Computed values

Calculations on the reaction [C4H9O3P]H* + MoF6 → [C4H9O3P]MoF5* + HF at a full inhibitor layer of butylphosphonic acid (bound by BuPO3H2 → PC4H10O3* + ½ H2; 5.9 per nm²), less one molecule per cell, on bare Mo(110) (1.54 nm² cell) with optB88-vdW//r²SCAN+rVV10 (remark: not checked against measurements; from a constrained structure, not a true saddle; the reference layer relaxed to a lower form; the top may be a constrained point on the way into the layer) yield a saddle-point energy relative to the isolated reactants of -0.41 eV.

With transition-state theory on optB88-vdW//r²SCAN+rVV10, we obtain for the reaction Hf(OiPr)4 → C12H27HfO4* + H* (by C-H scission, with the H going to the surface's N; Hf(OiPr)4 = tetraisopropoxohafnium) on clean c-TaN(100), distorted (surface cell area 1.54 nm², p = 10 Pa) (remark: r2SCAN+rVV10 missed its lab check on sticking probabilities; a structure isn't fully relaxed; its electronic state is in doubt; the ideal slab's distortion is peculiar to this cell; with estimated vibrations) a log10 of the first-order rate constant for reaction of the adsorbed species, in s⁻¹, at 250 °C of -0.6.

With ωB97M-V//r²SCAN+rVV10, we obtain for the reaction MoOCl4 → MoOCl4* (with its Mo=O added across a bond of the surface's Si, which opens) on Cl-terminated α-cristobalite SiO₂(101) (4.9 Cl/nm²) (1.63 nm² periodic slab model) (remark: not checked against measurements) a ΔE_rxn (separated reactants → adsorbed products) of 1.81 eV.

With ωB97M-V//r²SCAN+rVV10, we obtain for the reaction O-H* + Hf(MeCp)2Me(OMe) → O-Hf(MeCp)2Me* + MeOH (Hf(MeCp)2Me(OMe) = methoxo(methyl)bis(methylcyclopentadienyl)hafnium) on amorphous Si₂N₂O surface terminated with 1.7 NH₂, 3.4 OH and 3.4 NH groups per nm² (1.18 nm² periodic slab model) (remark: not checked against measurements; its edge-sharing tetrahedra may be unusually reactive; one patch of a glass that a learned potential made; the slab has a lower form) a ΔE_rxn (separated reactants → adsorbed products) of -0.92 eV, a reaction energy from the separated reactants to the separated products of -0.74 eV and a by-product desorption energy of 0.18 eV.